bare CoO(100), reaction Co* + BF3(g) → [1 B in Co's place, with 1 F adsorbed]* + CoF2(g) at a top Co atom (originally bonded to 5 O), 1.42 nm² cell by r2SCAN+rVV10 (remark: not checked against measurements) => reaction energy of the conversion 2.20 eV
amorphous SiO2 with 1.4 free OH per nm², reaction Si* + 2 Al(CH3)3(g) → [2 Al in Si's place, with 2 CH3 adsorbed]* + Si(CH3)4(g) at a top Si atom (originally bonded to 4 O), 1.45 nm² cell by HSE06-D3(BJ)//r2SCAN+rVV10 (remark: not checked against measurements; a state may be metastable; another Si also takes a fifth neighbour, which the equation doesn't show; one patch of a glass that a learned potential made; the site is in a strained three-membered ring; the surface is metastable, as it has a lower form) => reaction energy of the conversion -5.12 eV